Calculated properties

* CsLi₂TeCl (I4mm, No. 107): r2SCAN+rVV10 main component Vzz of the EFG tensor at Cs 0.038 ×10²¹ V/m², EFG asymmetry (Cs) 0.00, abs(CQ) for Cs 0.0031 MHz, highest Cs NQR frequency 0.0007 MHz, main component Vzz of the EFG tensor at Li -0.145 ×10²¹ V/m², EFG asymmetry (Li) 0.00
* La3Cu2Ge3 (Cmcm): DFT-r2SCAN main component Vzz of the EFG tensor at Cu 7.09 ×10²¹ V/m², EFG asymmetry (Cu) 0.08, abs(CQ) for Cu 37.7 MHz, highest Cu NQR frequency 18.9 MHz